{"compound": "a-InGaZnO₄", "system": "Zn atom (bonded to 4 O; 2.64 Å from the defect) at an O vacancy (charge 0; the missing O was bonded to 1 Ga and 3 Zn; nearest metals Zn at 1.7 Å, Zn at 1.8 Å, Ga at 1.8 Å, Zn at 2.6 Å and In at 3.4 Å)", "method": "HSE06 on r²SCAN geometries", "remark": "such values missed their lab check; a learned potential made the glass", "⁶⁷Zn NMR quadrupolar coupling parameter C_Q [MHz]": -23.8}